{"compound": "Mg3SnS4", "space_group": "P4/mmm", "system": "+5.4% shear strain between [100] and [001]", "method": "hybrid DFT (HSE06)", "theoretical energy gap [eV]": 0.00}
{"compound": "orthorhombic MgTiZrPd", "space_group": "Cmm2", "method": "DFT-PBEsol", "remark": "doubtful: it relaxed to a cell whose proportions differ from the given one's by over 8%", "theoretical energy gap [eV]": 0.00}
{"compound": "In4Ga3AlP8", "space_group": "P-4m2", "method": "rev-vdW-DF2", "theoretical energy gap [eV]": 0.95}
{"compound": "hexagonal LaPd₂Al", "space_group": "P6₃/mmc", "method": "DFT (LDA)", "theoretical energy gap [eV]": 0.00}
{"compound": "Sn2SiGe2", "space_group": "R3m", "method": "DFT (r2SCAN)", "theoretical energy gap [eV]": 0.00}
{"compound": "AgCu2AsTe4", "space_group": "I-42m", "system": "-1.6% biaxial strain in the (001) plane", "method": "hybrid DFT (HSE06)", "remark": "doubtful", "theoretical energy gap [eV]": 0.22}
{"compound": "triclinic MgIn₂SeS₃", "space_group": "P1", "system": "+3.6% uniaxial strain along [100]", "method": "hybrid DFT (HSE06)", "theoretical energy gap [eV]": 2.72}
{"compound": "triclinic Na₂Au₂Ba₂TeSe₃", "space_group": "P1", "method": "hybrid DFT (HSE06)", "theoretical energy gap [eV]": 2.76}
{"compound": "rhombohedral GaAl₃BP₅", "space_group": "R3m", "system": "+2% biaxial strain in the (0001) plane, other dimensions held", "method": "r²SCAN+rVV10", "theoretical energy gap [eV]": 1.03}
{"compound": "Sc5GaN6", "space_group": "Pmmm", "method": "TPSSh", "theoretical energy gap [eV]": 0.98}
{"compound": "tetragonal Ta₂W₂Ir", "space_group": "I4/mmm", "method": "HISS", "theoretical energy gap [eV]": 0.00}
{"compound": "CoAl7", "space_group": "P2/m", "system": "on the lattice of AgAl7", "method": "optB88-vdW", "theoretical energy gap [eV]": 0.00}